First-principles data

According to DFT (r2SCAN), ordered Cs₀.₇₅K₀.₂₅H [Pm3̄m] has an electron band mass of 0.54 mₑ. At the PET-OMat-S (machine-learned potential) level, B3 beryllium selenide (+4.5% [001]/[110] shear strain) shows an E(ε) − E(0) of 7.226 meV/atom and a shearing stress of 2.989 GPa.